formula & space group & theory & result \\
\hline
RbCr(C2O4)2·2H2O & C2/m & r2SCAN+U & Rb-site V$_{zz}$ 2.80 ×10²¹ V/m²; η of the EFG at Rb 0.10; absolute value of eQV_zz/h at the rubidium nucleus 9.03 MHz; position of the highest-frequency peak in the rubidium NQR spectrum 4.52 MHz; Cr-site V$_{zz}$ -2.45 ×10²¹ V/m²; η of the EFG at Cr 0.04 \\
FeSe3O9 & Cc & r2SCAN+U & calculated E$_{g}$ 1.54 eV \\
Cu$_{2}$AuAl intermetallic & P4/mmm & DFT-r2SCAN & Cu 3d projected DOS at the Fermi level (states/eV per Cu atom) 0.098; Au 5d projected DOS at the Fermi level (states/eV per Au atom) 0.091; Al 3p projected DOS at the Fermi level (states/eV per Al atom) 0.48 \\
Y$_{2}$AgAuSe$_{4}$ (yttrium silver gold selenide) & P$\bar{6}$m2 & r2SCAN+SOC & SOC-induced valence-band spin splitting 0.00 meV; conduction-electron spin splitting 0.00 meV \\
NH4B6PO10(OH)4·H2O & P-1 & r2SCAN+SOC & SOC-induced valence-band spin splitting 0.00 meV; coefficient α of the SOC-induced valence-band spin splitting 0.00 eV Å; conduction-electron spin splitting 0.00 meV; CB spin-splitting coefficient α 0.00 eV Å \\
Co$_{2}$Ni intermetallic & I4$_{1}$/amd & DFT-r2SCAN & mean atomic volume 10.7 Å^3/atom \\
Ba$_{4}$InIrO$_{8}$ (barium indium iridium oxide) & Cmmm & DFT-r2SCAN & effective hole mass parallel to a 3.2 m₀; m*$_{h}$,∥c 3.6 m₀ \\
Ba$_{4}$Hg$_{3}$In intermetallic & I4/mmm & DFT-r2SCAN & colour parameter L* 83; CIELAB red-green coordinate a* 1; CIELAB b* (+ yellow, − blue) -2; CIELAB chroma 2 \\
Y$_{2}$TiZnAs$_{2}$O$_{2}$ & P$\bar{4}$m2 & DFT-HSE06 & largest magnitude of the magnetisation integrated over one Ti-centred atomic sphere 0.89 μB \\
HPO$_{3}$ & P2$_{1}$/c & r2SCAN+SOC & SOC-induced valence-band spin splitting 0.00 meV; coefficient α of the SOC-induced valence-band spin splitting 0.00 eV Å; conduction-electron spin splitting 0.00 meV; CB spin-splitting coefficient α 0.00 eV Å \\
Ca$_{3}$YSb$_{2}$ (calcium yttrium antimonide) & Immm & r2SCAN+rVV10 & Y-site V$_{zz}$ 2.51 ×10²¹ V/m²; η of the EFG at Y 0.38; Sb-site V$_{zz}$ 2.63 ×10²¹ V/m²; η of the EFG at Sb 0.87; absolute value of eQV_zz/h at the antimony nucleus 34.5 MHz; position of the highest-frequency peak in the antimony NQR spectrum 9.33 MHz \\
CaYCuS3 & Pnma & DFT-r2SCAN & bulk modulus 63 GPa \\
TbCuAs$_{2}$ (terbium copper arsenide) & P4/nmm & DFT-r2SCAN & average Bader volume of Tb 16.4 Å^3; average Bader volume of Cu 12.8 Å^3; average Bader volume of As 22.8 Å^3 \\
Sr$_{2}$Pd$_{6}$As$_{5}$ (strontium palladium arsenide) & I4/mmm & DFT-r2SCAN & reflectivity at 450 nm 37 %; reflectivity at 550 nm 48 %; reflectivity at 633 nm 52 %; reflectivity at 650 nm 51 % \\
C$_{24}$H$_{26}$N$_{4}$S$_{2}$ & P$\bar{1}$ & r2SCAN+rVV10 & E$_{f}$ -0.04 eV/atom \\
KLiCoO$_{3}$ (potassium lithium cobalt oxide) & Cmcm & DFT-HSE06 & calculated direct band gap 1.93 eV \\